HSE predicts that a C_{N} center in h-BN (remark: a charge may not be stable; not checked against measurements) has a highest stable charge state of 1 e.